Relaxed structures from a DFT study of cyclo[CCCH2CHCCCHCH] adsorbed on Ir(100)

They can include metastable forms and reference structures, such as a clean host or a free molecule. Learned potentials proposed many of the starting structures, and made any amorphous part.

A slab (C8H5Ir80), relaxed in rev-vdW-DF2 with the first 48 atoms held:
93
Lattice="10.9144 0 0 0 10.9144 0 0 0 25" pbc="T T F"
Ir 0 0 6
Ir 2.729 0 6
Ir 5.457 0 6
Ir 8.186 0 6
Ir 0 2.729 6
Ir 2.729 2.729 6
Ir 5.457 2.729 6
Ir 8.186 2.729 6
Ir 0 5.457 6
Ir 2.729 5.457 6
Ir 5.457 5.457 6
Ir 8.186 5.457 6
Ir 0 8.186 6
Ir 2.729 8.186 6
Ir 5.457 8.186 6
Ir 8.186 8.186 6
Ir 1.364 1.364 7.929
Ir 4.093 1.364 7.929
Ir 6.822 1.364 7.929
Ir 9.55 1.364 7.929
Ir 1.364 4.093 7.929
Ir 4.093 4.093 7.929
Ir 6.822 4.093 7.929
Ir 9.55 4.093 7.929
Ir 1.364 6.822 7.929
Ir 4.093 6.822 7.929
Ir 6.822 6.822 7.929
Ir 9.55 6.822 7.929
Ir 1.364 9.55 7.929
Ir 4.093 9.55 7.929
Ir 6.822 9.55 7.929
Ir 9.55 9.55 7.929
Ir 0 0 9.859
Ir 2.729 0 9.859
Ir 5.457 0 9.859
Ir 8.186 0 9.859
Ir 0 2.729 9.859
Ir 2.729 2.729 9.859
Ir 5.457 2.729 9.859
Ir 8.186 2.729 9.859
Ir 0 5.457 9.859
Ir 2.729 5.457 9.859
Ir 5.457 5.457 9.859
Ir 8.186 5.457 9.859
Ir 0 8.186 9.859
Ir 2.729 8.186 9.859
Ir 5.457 8.186 9.859
Ir 8.186 8.186 9.859
Ir 1.373 1.359 11.793
Ir 4.096 1.364 11.8
Ir 6.814 1.369 11.796
Ir 9.539 1.365 11.791
Ir 1.364 4.102 11.827
Ir 4.096 4.096 11.814
Ir 6.826 4.101 11.82
Ir 9.551 4.104 11.828
Ir 1.364 6.816 11.822
Ir 4.091 6.826 11.827
Ir 6.825 6.822 11.827
Ir 9.556 6.822 11.822
Ir 1.366 9.535 11.813
Ir 4.095 9.548 11.814
Ir 6.815 9.549 11.812
Ir 9.534 9.553 11.805
Ir 0 0.02 13.602
Ir 2.738 0.016 13.632
Ir 5.457 0.008 13.629
Ir 8.173 0.02 13.627
Ir 2.74 2.708 13.633
Ir 5.458 2.725 13.631
Ir 8.175 2.711 13.636
Ir 10.913 2.657 13.606
Ir 5.46 5.454 13.642
Ir 5.457 8.198 13.646
Ir 2.778 5.455 13.723
Ir 8.161 5.477 13.74
Ir 2.731 8.208 13.731
Ir 8.155 8.212 13.718
Ir 0.031 8.268 13.781
Ir 10.902 5.275 13.906
C 1.512 6.114 15.196
C 9.44 6.195 15.217
C 1.453 7.55 15.238
C 9.461 7.639 15.21
C 10.345 8.594 15.84
C 0.725 5.155 15.956
C 10.198 5.207 15.975
H 9.931 9.579 16.066
H 1.195 4.241 16.331
H 9.679 4.327 16.364
C 0.796 8.229 16.437
H 1.316 9.157 16.713
H 0.75 7.572 17.324

A slab (C8H5Ir80), relaxed in rev-vdW-DF2 with the first 48 atoms held:
93
Lattice="10.9144 0 0 0 10.9144 0 0 0 25" pbc="T T F"
Ir 0 0 6
Ir 2.729 0 6
Ir 5.457 0 6
Ir 8.186 0 6
Ir 0 2.729 6
Ir 2.729 2.729 6
Ir 5.457 2.729 6
Ir 8.186 2.729 6
Ir 0 5.457 6
Ir 2.729 5.457 6
Ir 5.457 5.457 6
Ir 8.186 5.457 6
Ir 0 8.186 6
Ir 2.729 8.186 6
Ir 5.457 8.186 6
Ir 8.186 8.186 6
Ir 1.364 1.364 7.929
Ir 4.093 1.364 7.929
Ir 6.822 1.364 7.929
Ir 9.55 1.364 7.929
Ir 1.364 4.093 7.929
Ir 4.093 4.093 7.929
Ir 6.822 4.093 7.929
Ir 9.55 4.093 7.929
Ir 1.364 6.822 7.929
Ir 4.093 6.822 7.929
Ir 6.822 6.822 7.929
Ir 9.55 6.822 7.929
Ir 1.364 9.55 7.929
Ir 4.093 9.55 7.929
Ir 6.822 9.55 7.929
Ir 9.55 9.55 7.929
Ir 0 0 9.859
Ir 2.729 0 9.859
Ir 5.457 0 9.859
Ir 8.186 0 9.859
Ir 0 2.729 9.859
Ir 2.729 2.729 9.859
Ir 5.457 2.729 9.859
Ir 8.186 2.729 9.859
Ir 0 5.457 9.859
Ir 2.729 5.457 9.859
Ir 5.457 5.457 9.859
Ir 8.186 5.457 9.859
Ir 0 8.186 9.859
Ir 2.729 8.186 9.859
Ir 5.457 8.186 9.859
Ir 8.186 8.186 9.859
Ir 1.361 1.363 11.804
Ir 4.095 1.366 11.81
Ir 6.82 1.364 11.801
Ir 9.55 1.361 11.8
Ir 1.35 4.081 11.805
Ir 4.095 4.09 11.809
Ir 6.812 4.111 11.815
Ir 9.544 4.1 11.802
Ir 1.349 6.805 11.809
Ir 4.106 6.826 11.826
Ir 6.819 6.838 11.834
Ir 9.555 6.834 11.833
Ir 1.363 9.545 11.826
Ir 6.814 9.542 11.827
Ir 9.551 9.545 11.82
Ir 4.101 9.564 11.809
Ir 5.473 0.041 13.628
Ir 8.182 0.016 13.633
Ir 10.877 0.052 13.636
Ir 2.724 2.707 13.629
Ir 5.461 2.722 13.629
Ir 8.185 2.732 13.629
Ir 10.904 2.735 13.628
Ir 10.892 5.435 13.642
Ir 8.198 5.456 13.638
Ir 2.702 0.017 13.699
Ir 2.73 5.376 13.676
Ir 5.492 5.417 13.667
Ir 2.725 8.115 13.732
Ir 8.203 8.195 13.654
Ir -0.001 8.246 13.755
Ir 5.499 8.247 13.827
C 3.144 6.571 15.246
C 4.297 7.394 15.213
C 2.451 9.63 15.239
C 1.354 8.674 15.287
C 4.709 8.591 15.889
C 3.603 9.591 16.266
C 2.182 6.65 16.371
C 1.293 7.671 16.377
H 4.027 10.601 16.384
H 5.554 8.547 16.585
H 2.205 5.88 17.146
H 0.541 7.784 17.163
H 3.217 9.28 17.257
